Computed values

magnesium scandium sulfide [Fd-3m], initial symmetry I-42d
functional: DFT (r2SCAN)
energy difference ΔE with respect to the I41/amd phase: 0.000 meV/atom

sodium lanthanum sulfide [R-3m]
functional: DFT (PBE)
remark: doubtful: it includes the strain energy of another functional's geometry
energy difference ΔE with respect to the I41/amd phase: -1.85 meV/atom

ThPb [Pm-3m]
functional: PET-MAD-S 1.6 (machine-learned potential)
energy difference ΔE with respect to the I41/amd phase: 36.27 meV/atom

copper(I) chloride [Pm-3m]
functional: PBE+D3(BJ)
energy difference ΔE with respect to the I41/amd phase: 348.8 meV/atom